Simulation summary

compound & system & method & remark & result \\
\hline
rupture of the Si–Cl bond in Si(OH)$_{3}$-Cl by hydrolysis in aqueous medium with HF as promoter & adduct-free direct pathway, 1 M etchant, 3 added explicit waters & PBE0-D3(BJ)/SMD//B3LYP-D4 & this method missed its lab check; the change with temperature is unreliable & log10 of the Eyring rate per bond in s⁻¹ (80 °C, 1 mol/L of etchant) 3.3 \\
aqueous oxidation of the Si-B bond of SiH2(OH)-BH3⁻ (a cluster model of boron-doped silicon) by H2O2 & 3 additional explicit water molecules, 1 M etchant, single-step oxidation & PBE0-D3(BJ)/SMD//B3LYP-D4 & this method missed its lab check; the change with temperature is unreliable; B3LYP-D4 and ωB97M-V disagree, so the saddle may be misplaced & log10 of the Eyring rate per bond in s⁻¹ (80 °C, 1 mol/L of etchant) -6.3 \\
aqueous cleavage of the Si-O bond of Si(OH)2F-OSiH3 (a cluster model of SiO2) by water (helped by acetic acid) & 3 additional explicit water molecules, 1 M etchant, associative mechanism & r2SCAN-D4/SMD//B3LYP-D4 & this method missed its lab check; the change with temperature is unreliable & log10 of the Eyring rate per bond in s⁻¹ (80 °C, 1 mol/L of etchant) 3.7 \\
the aqueous cleavage of the Si-O bond of Si(OH)F2-OH by HF & 3 further explicit waters, etchant at 1 mol/L, associative path & r2SCAN-D4/SMD//B3LYP-D4 & this method missed its lab check; the change with temperature is unreliable & log10 of the Eyring rate per bond in s⁻¹ (80 °C, 1 mol/L of etchant) 7.6 \\
aqueous cleavage of the Si-O bond of Si(OH)2-O in the ring Si(OH)2O(SiH2O)3 (a cluster model of SiO2) by acid hydrolysis with H3O⁺ & 3 additional explicit water molecules, 1 M etchant, associative mechanism & r2SCAN-D4/SMD//B3LYP-D4 & this method missed its lab check; the change with temperature is unreliable; probably too high, as the hydronium must stay beside the bond & log10 of the Eyring rate per bond in s⁻¹ (80 °C, 1 mol/L of etchant) -1.9; log10 of the Eyring rate per bond in s⁻¹ (160 °C, 1 mol/L of etchant) -1.1 \\
splitting of the silicon model compound SiH$_{2}$F-SiH$_{3}$ at the Si-Si bond by the F⁻ anion in water & 3 additional explicit water molecules, 1 M etchant, associative mechanism & r2SCAN-D4/SMD//B3LYP-D4 & this method missed its lab check; the change with temperature is unreliable; rough, as its top isn't a saddle & log10 of the Eyring rate per bond in s⁻¹ (80 °C, 1 mol/L of etchant) 1.3 \\
aqueous-phase Si–N bond breaking by H$_{3}$PO$_{4}$ in silicon nitride modeled by the Si(NHSiH$_{3}$)(OH)$_{2}$-NHSiH$_{3}$ cluster & 3 additional explicit water molecules, 1 M etchant, associative mechanism & ωB97M-V/C-PCM//B3LYP-D4 & this method missed its lab check; the change with temperature is unreliable; ωB97M-V's Si-N barriers are far below those from measured etch rates & log10 of the Eyring rate per bond in s⁻¹ (80 °C, 1 mol/L of etchant) 4.8; log10 of the Eyring rate per bond in s⁻¹ (160 °C, 1 mol/L of etchant) 4.1 \\
Si–Si bond cleavage in the SiGeSn cluster model Si(SiH$_{3}$)(SnH$_{3}$)(OH)-SiH$_{3}$ by OH⁻ in aqueous solution & 3 additional explicit water molecules, 1 M etchant, associative mechanism & r2SCAN-D4/SMD//B3LYP-D4 & this method missed its lab check; the change with temperature is unreliable & log10 of the Eyring rate per bond in s⁻¹ (80 °C, 1 mol/L of etchant) 4.8 \\
aqueous cleavage of the Si-O bond of SiF-O at a corner of the cube Si8O12, whose other corners bear H (a cluster model of SiO2) by H3PO4 & 3 additional explicit water molecules, 1 M etchant, associative mechanism & LC-ωPBE-D3(BJ)/SMD//B3LYP-D4 & this method missed its lab check; the change with temperature is unreliable & log10 of the Eyring rate per bond in s⁻¹ (80 °C, 1 mol/L of etchant) 0.8; log10 of the Eyring rate per bond in s⁻¹ (160 °C, 1 mol/L of etchant) 0.9 \\
wet-chemical oxidation of the Ge-Ge bond in a Ge(GeH$_{3}$)$_{3}$-GeH$_{3}$ cluster representing germanium by aqueous HO$_{2}$⁻ & 3 additional explicit water molecules, 1 M etchant, stepwise oxidation & ωB97M-V/C-PCM//B3LYP-D4 & this method missed its lab check; the change with temperature is unreliable; ωB97M-V's barriers for Ge and SiGe are far above those from measured etch rates & log10 of the Eyring rate per bond in s⁻¹ (80 °C, 1 mol/L of etchant) -3.5 \\
aqueous-phase Si–N bond breaking by H$_{2}$SO$_{4}$ in silicon nitride modeled by the Si(NH$_{2}$)$_{3}$-NHSiH$_{3}$ cluster & 1 M pre-complexed etchant, +3 explicit H2O, associative route & r2SCAN-D4/SMD//B3LYP-D4 & this method missed its lab check; the change with temperature is unreliable; probably overstates the barrier, as another protonated group would leave first; ωB97M-V's Si-N barriers are far below those from measured etch rates & log10 of the Eyring rate per bond in s⁻¹ (80 °C, 1 mol/L of preassociated etchant) 4.6; log10 of the Eyring rate per bond in s⁻¹ (160 °C, 1 mol/L of preassociated etchant) 6.1 \\
aqueous cleavage of the Zn-O bond of Zn(OH)(H2O)2-OSn(OH)3 (a cluster model of an oxide of In, Ga, Zn or Sn, such as IGZO or ITO) by H2O2 (keeping its O-O bond) & 3 additional explicit H₂O, etchant at 1 mol L⁻¹, path starting with binding of the new group at the metal center & ωB97M-V/C-PCM//B3LYP-D4 & this method missed its lab check; the change with temperature is unreliable; the metal has fewer neighbors than in many solids, so may react far more easily than its film; the metal may hold too few waters; ωB97M-V's barriers on metals are below measured ones; forms with a further bridge, which can be much lower, were left out & log10 of the Eyring rate per bond in s⁻¹ (80 °C, 1 mol/L of etchant) 8.5 \\
reaction of Si(OH)$_{3}$-N(SiH$_{3}$)$_{2}$ (Si3N4 cluster model) with two HF in water to break the Si–N bond & 1 M pre-complexed etchant, +3 explicit H2O, associative route & r2SCAN-D4/SMD//B3LYP-D4 & this method missed its lab check; the change with temperature is unreliable; ωB97M-V's Si-N barriers are far below those from measured etch rates & log10 of the Eyring rate per bond in s⁻¹ (80 °C, 1 mol/L of preassociated etchant) 2.1 \\
aqueous cleavage of the Si-F bond of Si(OSiH3)3-F (a cluster model of fluorinated SiO2) by water & model with 3 extra explicit waters, reacting associatively in pure water & r2SCAN-D4/SMD//B3LYP-D4 & this method missed its lab check; the change with temperature is unreliable & log10 of the Eyring rate per bond in s⁻¹ (80 °C, in pure water) 3.1; log10 of the Eyring rate per bond in s⁻¹ (160 °C, in pure water) 3.0 \\
Ti(OH)$_{3}$-NHTi(OH)$_{3}$ + HCl reaction in water (Ti–N cleavage, cluster model of an oxidized Ti nitride surface) & via initial addition of the incoming ligand to the metal, 1 M etchant as a preformed complex, 3 added explicit waters & LC-ωPBE-D3(BJ)/SMD//B3LYP-D4 & this method missed its lab check; the change with temperature is unreliable; the metal has fewer neighbors than in many solids, so may react far more easily than its film; the metal may hold too few waters; ωB97M-V's barriers on metals are below measured ones; forms with a further bridge, which can be much lower, were left out & log10 of the Eyring rate per bond in s⁻¹ (80 °C, 1 mol/L of preassociated etchant) 8.0 \\
the aqueous cleavage of the Si-N bond of Si(NH2)2F-NHSiH3 (a cluster model of silicon nitride) by acetic acid & 3 further explicit waters, etchant at 1 mol/L, associative path & LC-ωPBE-D3(BJ)/SMD//B3LYP-D4 & this method missed its lab check; the change with temperature is unreliable; probably overstates the barrier, as another protonated group would leave first; ωB97M-V's Si-N barriers are far below those from measured etch rates & log10 of the Eyring rate per bond in s⁻¹ (80 °C, 1 mol/L of etchant) 5.1 \\
the aqueous cleavage of the Si-Cl bond of Si(SiH3)3-Cl (a cluster model of silicon after a halogen's etch) by NH3 & 3 further explicit waters, etchant at 1 mol/L, associative path & DLPNO-CCSD(T)/CBS//B3LYP-D4 plus ωB97M-V/SMD solvation & this method missed its lab check; the change with temperature is unreliable; rough, as its top isn't a saddle & log10 of the Eyring rate per bond in s⁻¹ (80 °C, 1 mol/L of etchant) 3.2 \\
cleavage of the Si–C bond in Si(OH)$_{3}$-CH$_{2}$SiH$_{3}$ (model cluster for SiC or SiCO) by aqueous HF$_{2}$⁻ & 2 additional explicit water molecules, 1 M etchant, associative mechanism & ωB97M-V/C-PCM//B3LYP-D4 & this method missed its lab check; the change with temperature is unreliable & log10 of the Eyring rate per bond in s⁻¹ (80 °C, 1 mol/L of etchant) -9.5 \\
aqueous oxidation of the Ge-Ge bond of GeH2(GeH3)-GeH3 (a cluster model of germanium) by H2O2 with F⁻ & 1 mol dm⁻³ preassociated etchant, 3 further water molecules treated explicitly, oxidation in one elementary step & PBE0-D3(BJ)/SMD//B3LYP-D4 & this method missed its lab check; the change with temperature is unreliable; ωB97M-V's barriers for Ge and SiGe are far above those from measured etch rates & log10 of the Eyring rate per bond in s⁻¹ (80 °C, 1 mol/L of preassociated etchant) -10.5 \\
aqueous cleavage of the Zn-O bond of Zn(OH)(H2O)2-OSn(OH)3 (a cluster model of an oxide of In, Ga, Zn or Sn, such as IGZO or ITO) by F⁻ & 3 additional explicit H₂O, etchant at 1 mol L⁻¹, path starting with binding of the new group at the metal center & LC-ωPBE-D3(BJ)/SMD//B3LYP-D4 & this method missed its lab check; the change with temperature is unreliable; the metal has fewer neighbors than in many solids, so may react far more easily than its film; the metal may hold too few waters; ωB97M-V's barriers on metals are below measured ones; forms with a further bridge, which can be much lower, were left out & log10 of the Eyring rate per bond in s⁻¹ (80 °C, 1 mol/L of etchant) 7.1 \\
the aqueous cleavage of the B-O bond of B(OH)2-OB(OH)2 (a cluster model of B2O3) by HF2⁻ & 3 further explicit waters, etchant at 1 mol/L, associative path & ωB97M-V/C-PCM//B3LYP-D4 & this method missed its lab check; the change with temperature is unreliable & log10 of the Eyring rate per bond in s⁻¹ (80 °C, 1 mol/L of etchant) 2.7 \\
TaO(OH)$_{2}$-NHTaO(OH)$_{2}$ + HF reaction in water (Ta–N cleavage, cluster model of an oxidized Ta nitride surface) & 3 additional explicit H₂O, etchant at 1 mol L⁻¹, path starting with binding of the new group at the metal center & PBE0-D3(BJ)/SMD//B3LYP-D4 & this method missed its lab check; the change with temperature is unreliable; B3LYP-D4 and ωB97M-V disagree, so the saddle may be misplaced; a lower path may exist; the metal has fewer neighbors than in many solids, so may react far more easily than its film; the metal may hold too few waters; ωB97M-V's barriers on metals are below measured ones; forms with a further bridge, which can be much lower, were left out & log10 of the Eyring rate per bond in s⁻¹ (80 °C, 1 mol/L of etchant) -6.1 \\
aqueous cleavage of the Si-O bond of Si(OSi(OH)3)2F-OSi(OH)3 (a cluster model of SiO2) by water (helped by H3PO4) & 3 additional explicit water molecules, 1 M etchant, associative mechanism & PBE0-D3(BJ)/SMD//B3LYP-D4 & this method missed its lab check; the change with temperature is unreliable & log10 of the Eyring rate per bond in s⁻¹ (80 °C, 1 mol/L of etchant) 1.2; log10 of the Eyring rate per bond in s⁻¹ (160 °C, 1 mol/L of etchant) 0.9 \\
the aqueous cleavage of the Si-C bond of SiF3-CH3 (a cluster model of a low-k organosilicate) by OH⁻ & 4 further explicit waters, etchant at 1 mol/L, associative path & r2SCAN-D4/SMD//B3LYP-D4 & this method missed its lab check; the change with temperature is unreliable & log10 of the Eyring rate per bond in s⁻¹ (80 °C, 1 mol/L of etchant) -5.5 \\
hydrolytic cleavage of the Si–N bond of Si(OH)$_{2}$-NH in the cyclic silicon nitride cluster Si(OH)$_{2}$NH(SiH$_{2}$NH) by aqueous acid (H$_{3}$O⁺) & 3 additional explicit water molecules, 1 M etchant, associative mechanism & r2SCAN-D4/SMD//B3LYP-D4 & this method missed its lab check; the change with temperature is unreliable; ωB97M-V's Si-N barriers are far below those from measured etch rates & log10 of the Eyring rate per bond in s⁻¹ (80 °C, 1 mol/L of etchant) 10.3; log10 of the Eyring rate per bond in s⁻¹ (160 °C, 1 mol/L of etchant) 9.2 \\
aqueous cleavage of the Si-C bond of Si(OH)3-CH2NH2 (a cluster model of a low-k film, as made or after a plasma) by acid hydrolysis with H3O⁺ & 3 additional explicit water molecules, 1 M etchant, associative mechanism & LC-ωPBE-D3(BJ)/SMD//B3LYP-D4 & this method missed its lab check; the change with temperature is unreliable & log10 of the Eyring rate per bond in s⁻¹ (80 °C, 1 mol/L of etchant) -12.0; log10 of the Eyring rate per bond in s⁻¹ (160 °C, 1 mol/L of etchant) -7.6 \\
aqueous cleavage of the Si-O bond of Si(OH)2-O in the ring Si(OH)2O(Si(OH)2O) (a cluster model of strained SiO2) by HF2⁻ & 3 additional explicit water molecules, 1 M etchant, associative mechanism & PBE0-D3(BJ)/SMD//B3LYP-D4 & this method missed its lab check; the change with temperature is unreliable & log10 of the Eyring rate per bond in s⁻¹ (80 °C, 1 mol/L of etchant) 8.8 \\
the aqueous cleavage of the Si-O bond of SiH(OSiH3)2-OSiH3 (a cluster model of hydrogen silsesquioxane) by OH⁻ & 3 further explicit waters, etchant at 1 mol/L, associative path & PBE0-D3(BJ)/SMD//B3LYP-D4 & this method missed its lab check; the change with temperature is unreliable & log10 of the Eyring rate per bond in s⁻¹ (80 °C, 1 mol/L of etchant) 4.7 \\
aqueous-phase scission of the silicon–tin bond in SiH$_{2}$(OH)-SnH$_{3}$ (a molecular model for SiGeSn) by the OH⁻ ion & 3 additional explicit water molecules, 1 M etchant, associative mechanism & LC-ωPBE-D3(BJ)/SMD//B3LYP-D4 & this method missed its lab check; the change with temperature is unreliable & log10 of the Eyring rate per bond in s⁻¹ (80 °C, 1 mol/L of etchant) 4.4 \\
Si-O bond breaking by HF (aqueous, SiO_xN_y cluster model Si(NHSiH$_{3}$)$_{2}$(OH)-OSiH$_{3}$) & 3 additional explicit water molecules, 1 M etchant, associative mechanism & LC-ωPBE-D3(BJ)/SMD//B3LYP-D4 & this method missed its lab check; the change with temperature is unreliable & log10 of the Eyring rate per bond in s⁻¹ (80 °C, 1 mol/L of etchant) 3.1 \\
Si–O bond cleavage in Si(OSiH$_{3}$)(OH)$_{2}$-OSiH$_{3}$ (a cluster model of SiO$_{2}$) by HF in aqueous solution & 2 additional explicit water molecules, 1 M etchant, associative mechanism & DLPNO-CCSD(T)/CBS//B3LYP-D4 plus ωB97M-V/SMD solvation & this method missed its lab check; the change with temperature is unreliable & log10 of the Eyring rate per bond in s⁻¹ (80 °C, 1 mol/L of etchant) -0.4 \\
breaking of the Si–O bond in the SiO$_{2}$ model compound Si(OH)F$_{2}$-OSiH$_{3}$ by the HO$_{2}$⁻ ion (its O–O bond remaining unbroken) under aqueous conditions & 3 additional explicit water molecules, 1 M etchant, associative mechanism & ωB97M-V/C-PCM//B3LYP-D4 & this method missed its lab check; the change with temperature is unreliable & log10 of the Eyring rate per bond in s⁻¹ (80 °C, 1 mol/L of etchant) 0.6 \\